First-principles data

compound & symmetry & system & theory & remark & result \\
\hline
CrO$_{6}$Pd$_{2}$ & P$\bar{1}$ & - & r2SCAN+rVV10 & - & bulk modulus B 82 GPa \\
LiRbSe$_{3}$Th & Cmcm & - & r2SCAN+rVV10 & - & Li–Se nearest-neighbor distance 2.53 angstrom; Th–Se nearest-neighbor distance 2.91 angstrom; Rb–Se nearest-neighbor distance 3.46 angstrom \\
La2Ni3As4 & P-4m2 & - & r²SCAN & - & resistivity × MFP, worst axis 24.1 ×10⁻¹⁶ Ω m² \\
Hf2MoSn & P4/mmm & 119Sn Mössbauer spectrum & r²SCAN & - & δ$_{IS}$ (Sn, rel. to CaSnO$_{3}$ or SnO$_{2}$) 1.61 mm/s; Mössbauer quadrupole splitting of tin 0.20 mm/s; Sn-site V$_{zz}$ -2.41 ×10²¹ V/m²; EFG asymmetry parameter η at the Sn site 0.00 \\
PbGe3Br8 & R-3m & - & r2SCAN+rVV10 shifted to the HSE06 gap & - & real part of the refractive index at 589 nm with the electric field perpendicular to c 2.53; refractive index for 589 nm light polarised parallel to the c-axis 2.43 \\
Ag$_{5}$Au$_{4}$Zn$_{2}$ & P2/m & - & r²SCAN & - & average Ag Bader charge 0.14 e; average Au Bader charge -0.44 e; average Zn Bader charge 0.53 e \\
CuAgZn6 & P-6m2 & - & r²SCAN & - & real part of the dielectric function at 633 nm 4.6; imaginary dielectric function ε$_{2}$(633 nm) 22 \\
Cl$_{5}$OTe$_{7}$W & Pcca & - & r2SCAN+rVV10 & - & W-site μ$_{spin}$ magnitude (incl. SOC) 0.29 Bohr magnetons \\
Nb2Pd3 & I4/mmm & - & r²SCAN & - & Nb 4d electron count per atom (filled states) 4.1; occupied Nb 4d band center relative to the Fermi level -2.33 eV; Pd 4d electron count per atom (filled states) 9.2; occupied Pd 4d band center relative to the Fermi level -3.41 eV \\
GeP$_{4}$Rb$_{2}$Zn$_{3}$ & C222 & - & HSE06 & - & theoretical band gap 0.81 eV \\
Sr2Ag3Zn2 & C2/m & - & r²SCAN & - & unscreened plasma energy of the conduction electrons 4.69 eV; lowest principal unscreened plasma frequency 3.74 eV; lowest plasmon energy 8.54 eV; Q$_{LSP}$ (−ε′/ε″) at 633 nm 0.92; solar absorptance of an opaque sample 32 %; visible light transmittance of a 10 nm film 40 % \\
AcBi$_{2}$Cs$_{3}$Se$_{6}$ & C2/m & - & r2SCAN+rVV10 & - & m*$_{DOS}$ (electrons) 0.87 m_0; CB effective density of states at 300 K 2e+19 cm⁻³; gap to the next-higher conduction band 0.70 eV; effective mass of holes 2.0 m_0; hole DOS mass m$_{dh}$ 4.7 m_0; valence-band effective DOS at 300 K 2.5e+20 cm⁻³ \\
Cl$_{5}$Cs$_{2}$Dy & Pnma & - & r2SCAN+rVV10 & 4f levels left out & band-gap shift per unit pressure -58.0 meV/GPa; theoretical volume deformation potential of the band gap a$_{V}$ 1.08 eV; theoretical change in the smallest direct energy gap per unit volumetric strain 1.08 eV; bulk modulus −V(∂P/∂V) 18.6 GPa \\
Rh$_{2}$S$_{2}$Sc$_{7}$ & Imm2 & - & r²SCAN & - & mean Sc Bader volume 13.1 Å³; mean Rh Bader volume 34.2 Å³; mean S Bader volume 25.8 Å³ \\
K2TlTaTe4 & I-4 & - & HSE06 & - & theoretical band gap 1.65 eV \\
I$_{5}$Rb$_{2}$V & Cm & - & r2SCAN+U+rVV10 & - & V-site μ$_{spin}$ magnitude (incl. SOC) 1.99 Bohr magnetons \\
Mg$_{3}$Sn$_{6}$Y & P2$_{1}$/m & - & r²SCAN & - & plasma frequency ω$_{p}$ 3.22 eV; v$_{F}$,rms 5.28 ×10⁵ m/s; ρ$_{0}$ × λ 27.0 ×10⁻¹⁶ Ω m²; minimum plasma frequency 1.78 eV; largest principal value of ω$_{p}$ 4.18 eV; electrical resistivity times electron mean free path (ρ·λ) for transport along the best axis 16.9 ×10⁻¹⁶ Ω m² \\
MnNiPt6 & P4/mmm & - & r²SCAN & - & Mn-site μ$_{spin}$ magnitude (incl. SOC) 4.06 Bohr magnetons; Ni-site μ$_{spin}$ magnitude (incl. SOC) 0.93 Bohr magnetons \\
SrCuZnGa2 & I-4m2 & - & r²SCAN & - & G-modulus 29.5 GPa; Young's modulus 76.8 GPa; Poisson's ratio ν 0.30; crystal density 6.05 g/cm³; bulk modulus −V(∂P/∂V) 64.6 GPa; Ranganathan–Ostoja-Starzewski anisotropy index 0.45 \\
MgIrSn4 & I4/mcm & - & r²SCAN & - & DOS at the Fermi level (SOC included) 0.41 per eV per atom \\
KMnCmWO$_{6}$ & P2$_{1}$ & - & HSE06 & - & largest absolute local magnetic moment on Cm (within atomic spheres) 6.48 Bohr magnetons; largest unsigned sphere-projected magnetic moment among manganese sites 4.18 Bohr magnetons \\
MnMoTaTi & F$\bar{4}$3m & - & r²SCAN & - & magnetization M 0.00 μB per atom \\
O$_{24}$P$_{6}$Ta$_{3}$Te & R3 & - & r²SCAN & - & m*$_{DOS}$ (electrons) 5.4 m_0; CB effective density of states at 300 K 3.2e+20 cm⁻³; separation between the lowest conduction band and the next one of the same spin 0.03 eV; separation between the spin-up and spin-down conduction band minima 0.10 eV; effective mass of holes 11 m_0; hole DOS mass m$_{dh}$ 8.2 m_0 \\
NaCd4P3 & R-3m & - & r²SCAN & - & in-plane (ab) electron effective mass 0.063 m_0; electron effective mass along [001] 0.21 m_0 \\